CaMg3SiN4 (I41/a) was studied in r2SCANh, of the electrons alone, at long wavelengths, where its refractive index anisotropy (Δn) equals 0.062 and its optical index n equals 2.101.
LiNb<sub>3</sub>O<sub>8</sub> (P2<sub>1</sub>/c, #14) was studied in HSE06, of the electrons alone, at long wavelengths, where its refractive index anisotropy (Δn) equals 0.096 and its optical index n equals 2.175.
Within HSE06, of the electrons alone, at long wavelengths, SrCa<sub>2</sub>(PO<sub>4</sub>)<sub>2</sub> (R-3, #148) is found to have a refractive index anisotropy (Δn) of 0.006 and an optical index n of 1.698.
Within r2SCAN, of the electrons alone, at long wavelengths, CuZn<sub>2</sub>AlTe<sub>4</sub> (I-4, #82) is found to have a refractive index anisotropy (Δn) of 0.016 and an optical index n of 2.865.
pyrochlore Nd<sub>2</sub>Zr<sub>2</sub>O<sub>7</sub> was studied in r2SCAN, of the electrons alone, at long wavelengths, where its refractive index anisotropy (Δn) equals 0.000 and its optical index n equals 2.108.
Sr<sub>6</sub>ScGa(BO<sub>3</sub>)<sub>6</sub> (R-3, #148) was studied in r2SCANh, of the electrons alone, at long wavelengths, where its refractive index anisotropy (Δn) equals 0.021 and its optical index n equals 1.740.
Within r2SCANh, of the electrons alone, at long wavelengths, CuAlGeSe<sub>4</sub> (I-4, #82) is found to have a refractive index anisotropy (Δn) of 0.045 and an optical index n of 2.702.
BaSnGe<sub>3</sub>O<sub>9</sub> (P-6c2, #188) was studied in r2SCANh, of the electrons alone, at long wavelengths, where its refractive index anisotropy (Δn) equals 0.004 and its optical index n equals 1.711.
Within B3LYP, of the electrons alone, at long wavelengths, Ti<sub>2</sub>SiO<sub>6</sub> (P-31m, #162) is found to have a refractive index anisotropy (Δn) of 0.314 and an optical index n of 2.351.
Within r2SCAN, of the electrons alone, at long wavelengths, NbVO<sub>5</sub> (Cc, #9) is found to have a refractive index anisotropy (Δn) of 0.185 and an optical index n of 2.182.
Within HSEsol, of the electrons alone, at long wavelengths, Tl5NdS4 (C2/m) is found to have a refractive index anisotropy (Δn) of 0.105 and an optical index n of 2.921.
CaLu2O4 (Pnma) was studied in r2SCAN0, of the electrons alone, at long wavelengths, where its refractive index anisotropy (Δn) equals 0.050 and its optical index n equals 1.900.
BiCdO<sub>2</sub>Cl (P2<sub>1</sub>/m, #11) was studied in r2SCAN, of the electrons alone, at long wavelengths, where its refractive index anisotropy (Δn) equals 0.120 and its optical index n equals 2.105.
moganite (SiO<sub>2</sub>) was studied in r2SCAN, of the electrons alone, at long wavelengths, where its refractive index anisotropy (Δn) equals 0.012 and its optical index n equals 1.543. Experiment gives SiO2 (amorphous, vitreous silica) a refractive index of 1.45. Experiment gives SiO2 (quartz, P3121) a size of the birefringence of 0.0087 (single crystal, at 1053 nm).
alpha-BiNbO<sub>4</sub> was studied in r2SCANh, of the electrons alone, at long wavelengths, where its refractive index anisotropy (Δn) equals 0.065 and its optical index n equals 2.282.
Within r2SCAN0, of the electrons alone, at long wavelengths, La<sub>2</sub>Si<sub>3</sub>O<sub>9</sub> (P-1, #2) is found to have a refractive index anisotropy (Δn) of 0.098 and an optical index n of 1.624.
Within HSE06, on the structure from r2SCAN+U, of the electrons alone, at long wavelengths, Rh2O3(II)-type Fe<sub>2</sub>O<sub>3</sub> (Pbcn, #60) is found to have a refractive index anisotropy (Δn) of 0.123 and an optical index n of 2.528. Experimentally, Fe2O3 (haematite, R-3c) has a size of the birefringence of 0.28 (at 589 nm). Experimentally, Fe2O3 (hematite, R-3c) has a refractive index of 3.22 (at 589 nm).
BaMg2Se3 (Immm) was studied in r2SCAN, of the electrons alone, at long wavelengths, where its refractive index anisotropy (Δn) equals 0.099 and its optical index n equals 2.289.
Within r2SCANh, of the electrons alone, at long wavelengths, Y<sub>2</sub>ZnO<sub>4</sub> (Fd-3m, #227) is found to have a refractive index anisotropy (Δn) of 0.000 and an optical index n of 1.923.
Within r2SCAN, of the electrons alone, at long wavelengths, TlAlTe<sub>2</sub> (I4/mcm, #140) is found to have a refractive index anisotropy (Δn) of 0.043 and an optical index n of 3.120.
Within r2SCAN0, of the electrons alone, at long wavelengths, rhombohedral perovskite LaAlO<sub>3</sub> is found to have a refractive index anisotropy (Δn) of 0.011 and an optical index n of 1.998. In experiments on it, the refractive index is 2 (single crystal, at 611 nm).
Within HSE06, on the structure from r2SCAN+U, of the electrons alone, at long wavelengths, Ba<sub>6</sub>Mo<sub>3</sub>O<sub>14</sub> (P3, #143) is found to have a refractive index anisotropy (Δn) of 0.019 and an optical index n of 1.878.
Within HSEsol, of the electrons alone, at long wavelengths, AsClF2 (Ama2) is found to have a refractive index anisotropy (Δn) of 0.141 and an optical index n of 1.461.
Within HSE06, on the structure from r2SCAN+U, of the electrons alone, at long wavelengths, Ag<sub>4</sub>Mn<sub>3</sub>O<sub>8</sub> (R32, #155) is found to have a refractive index anisotropy (Δn) of 0.000 and an optical index n of 2.606.